First-principles data

Ru(0001) with a quarter monolayer of atomic oxygen adsorbed at hcp hollows in a (2×2) arrangement, O atom (bonded to C, and to Ru of the surface) of intact adsorbed CF3COOH, coverage 0.99 per nm² by r2SCAN ΔSCF on r2SCAN+rVV10 geometries (remark: its lab check passed, but had no case like this) => oxygen 1s electron binding energy below the Fermi level after calibration against a single experimental peak 532.34 eV
non-crystalline Al2O3 carrying 7.2 OH per nm² of surface, surface O atom (bonded to 2 Al; 4.9 Å below the adsorbate-free surface's top heavy atom) beside reacted CF2 (turned into CH2F2O (with H2O from the slab, with no bond to the surface)), coverage 0.90 per nm² by PBEsol ΔSCF on r2SCAN+rVV10 geometries (remark: its lab check passed, but had no case like this; one small patch, and a learned potential made the glass; the surface is metastable, as it has a lower form; other products may be lower) => O 1s XPS peak position on a binding-energy scale zeroed at the adsorbate-free surface's vacuum level and calibrated with one measured line 534.65 eV, ΔEB(O 1s) relative to the substrate line -1.39 eV